DFT results

An O atom (bonded to 3 In and 1 Zn; 3.87 Å from the defect) at interstitial H (charge -1; as a hydroxyl; nearest metals Zn at 2.2 Å, Zn at 2.3 Å, In at 2.5 Å, In at 2.6 Å and In at 2.7 Å) in a-InGaZnO4 model prepared by cooling at 270 K/ps was studied in r2SCAN meta-GGA (remark: such values missed their lab check; a learned potential made the glass; metals trap two of the electrons, and in HSE06 such forms are almost never as stable as charge +1; includes a lasting rearrangement of the glass), where its ¹⁷O C_Q equals 1.96 MHz and its quadrupole asymmetry parameter η equals 0.72.